formula; symmetry; system; theory; theoretical band gap [eV]; experimental value
ordered Hf0.5Ti0.5O2; Pmn21; (100) face, d_slab = 7.8 Å; HSE06; 5.54; Hf0.5Ti0.5O2 (orthorhombic, Pbcn): optical gap 3.42 eV (nanostructure, nanocrystalline sputtered film, allowed indirect transition, optical transmission)